DFT results

When BiAlSr2O6 (P4/mmm) is calculated with MACE-MPA-0 (machine-learned potential), the formation energy is -2.32 eV per atom.

When ordered Ge0.75Si0.25O2 (Cmmm) is calculated with DFT-PBEsol, the static dielectric constant is 13.2.

We ran GW (G0W0@PBE) on ordered Sn0.5Si0.5O2 (Cmmm) (pressure: 8 GPa) and found that its theoretical lowest direct bandgap is 4.260 eV.

When MnLi2Cl4 (Cmmm) (in the Li2CoCl4 lattice) is calculated with DFT-PBEsol, the avg. NN distance rNN is 2.484 Å and the ⟨d⟩ from the Mn site to its 6 NNs is 2.478 Å.

We ran DFT-PBEsol on MgMnF4 (Cmmm) and found that its magnetization M is 0.83 μB/atom.

We ran PET-OMat-S (machine-learned potential) on In7YN8 (P4/mmm) and found that its volume per atom is 13.3 Å³/atom.

When Zn2PI (P3m1) is calculated with PBE+D3(BJ), the volume per atom is 25.2 Å³/atom.

We ran PBE+D3(BJ) on CuSn3O4 (P4mm) (biaxial ε∥ = -0.8%, (100) plane) and found that its magnetization M is 0.10 μB/atom.

We ran GLLB-SC on SnPbHf2O6 (Amm2) (+2% biaxial strain in the (010) plane, other dimensions held) and found that its electron effective mass m* is 0.41 m₀.

When Bi2Pt8Te (P4/mmm) is calculated with DFT-PBE, the theoretical VBM–CBM gap is 0.00 eV.

We ran DFT (LDA) on Al3Cu3Ru2 (P-6m2) and found that its formation energy is -0.11 eV per atom.

When Ru3BaO6 (R3m) is calculated with DFT-PBEsol (remark: doubtful: the cell's symmetry or starting geometry may have kept it from a lower structure), the magnetization M is 0.09 μB/atom.